{"formula": "cubic perovskite WLiO3", "sg": "Pm-3m", "xc": "GGA-PBEsol", "formation energy [eV per atom]": -2.12}
{"formula": "Mg3CdTe4", "sg": "P-43m", "xc": "PET-MAD-S 1.6 (machine-learned potential)", "shear modulus (Hill average) [GPa]": 11.50, "Young's modulus (Hill average) [GPa]": 31.17, "elastic constant C11 [GPa]": 44.34, "elastic constant C12 [GPa]": 31.58, "elastic constant C44 [GPa]": 17.06, "Poisson's ratio (Hill average)": 0.355}
{"formula": "Pb3SSe2", "sg": "C2/m", "case": "+3.6% biaxial strain parallel to (001), zero out-of-plane strain", "xc": "r²SCAN+rVV10", "energy relative to the unstrained cell [meV/atom]": 26.09, "mean in-plane stress, positive in tension [GPa]": 3.842}
{"formula": "TaVSe5", "sg": "I4mm", "case": "at 3 GPa", "xc": "GGA-PBE", "lattice constant a [Å]": 6.642, "lattice constant c [Å]": 11.08, "density [g/cm³]": 4.258, "mean distance to the nearest neighbour [Å]": 2.316, "shortest distance from Se to its first shell of neighbours [Å]": 2.249, "longest distance from Se to its first shell of neighbours [Å]": 2.448}
{"formula": "InGaSe2", "case": "sheet", "xc": "MS2", "calculated band gap [eV]": 2.03}
{"formula": "sodium aurate", "sg": "P-3m1", "xc": "MACE-MPA-0 (machine-learned potential)", "formation energy [eV per atom]": -0.54}
{"formula": "Hf2Zr3O10", "sg": "R-3m", "case": "-1% uniaxial strain along [0001]", "xc": "GGA-PBE", "mean transverse strain [%]": 0.384}
{"formula": "Ga2BaH2", "sg": "P-3m1", "case": "under uniaxial strain of +3% in the [0001] direction", "xc": "vdW-DF-cx", "density of states within about 0.2 eV of the Fermi level [states/eV per atom]": 0.058, "energy relative to the unstrained cell [meV/atom]": 2.796, "uniaxial stress, positive in tension [GPa]": 1.665}